Y-doped rutile TiO2 with 2 Y replacing Ti and 1 O vacancy per 8 formula units (pseudomorphic (110) film on IrO2, lowest-energy arrangement identified, space group P1, parent rutile axes, a ≤ b) was studied in LDA (remark: not checked against measurements; the rutile cell may be better seen as another phase, as it has trigonal-prismatic sites; the rutile cell is partly reconstructed; for one orientation of the dopants), where its volume per formula unit equals 32.47 Å³ and its largest deviation of a cell angle from 90° equals 9.0 degrees.